Simulation summary

fluorinated MgO(111), with 13.1 bridging F per nm², surface Mg atom (bonded to 3 F and 2 O, and to O of the adsorbate; 0.6 Å below the adsorbate-free surface's top heavy atom; one of 3 alike) beside adsorbed atomic O, at a coverage of 1.09/nm²; HSE06 ΔSCF on r²SCAN+rVV10 geometries (remark: its lab check passed, but had no case like this; its calibration, in a metal, may not carry over; a bond of the surface opens); Mg 2p3/2 core-level binding energy (CLBE, from the surface's pre-adsorption vacuum level, aligned to one measured peak) 57.15 eV